According to PET-MAD-S 1.6 (machine-learned potential), S2Sn (Fd-3m) (-1% [110] uniaxial strain) has an energy relative to the unstrained structure of 0.604 meV per atom and a σ (uniaxial, tension positive) of -0.806 GPa. At the PET-OMat-S (machine-learned potential) level, HfO6Zr2 (C2) (+1.2% [100] uniaxial strain) shows an energy relative to the unstrained structure of 0.326 meV per atom and a σ (uniaxial, tension positive) of 0.461 GPa. According to SevenNet-0+D3(BJ) (machine-learned potential), trigonal Te (P3_221) (-1% [1-100] uniaxial strain) (remark: doubtful: this method may have relaxed the cell to another structure than the given one) has an energy relative to the unstrained structure of 0.057 meV per atom and a σ (uniaxial, tension positive) of -0.053 GPa. According to r²SCAN, Al5InN6 (Cm) (ε_biax = +2.4% in the (100) plane, all other strains zero) has an energy relative to the unstrained structure of 17.47 meV per atom and a mean in-plane normal stress in the tension-positive convention of 10.21 GPa. According to rigid-ion Morse (force field), LiNbO3-type MnO3Sn (biaxial ε_∥ = -3%, (0001) plane) has an energy relative to the unstrained structure of 19.89 meV per atom and a mean in-plane normal stress in the tension-positive convention of -9.225 GPa. At the PET-MAD-S 1.6 (machine-learned potential) level, tetragonal O4SrW (+3.6% [001] uniaxial strain) shows an energy relative to the unstrained structure of 4.550 meV per atom and a σ (uniaxial, tension positive) of 2.765 GPa. At the GGA-PBEsol level, GeS3SeSn (P1) (ε_biax = +3% in the (001) plane, all other strains zero) shows an energy relative to the unstrained structure of 3.624 meV per atom and a mean in-plane normal stress in the tension-positive convention of 0.769 GPa. According to Stillinger-Weber (force field), a sheet of MoSeTe (-0.75% uniaxial strain in its plane, at right angles to a shortest lattice vector) has an energy relative to the unstrained structure of 0.535 meV per atom and a σ_2D (uniaxial, tensile positive) of -0.670 N/m.